DFT results

## a free-standing (001) film of 8 cation layers cut from polar orthorhombic (Pca21) HfO2, polar axis c, in-plane lattice relaxed, with areas as cut, bare, faces named by its polarization as cut
r²SCAN+rVV10 results
remark: not checked against measurements; the film left that phase as it relaxed, and what it became depends on the search
surface excess energy per unit area relative to the parent crystal, averaged over both sides: 1.683 J/m2
E_rel (reference: bulk monoclinic P21/c): 388.8 meV per cation
E_vac(P+ face) − E_vac(P− face): 0.00 eV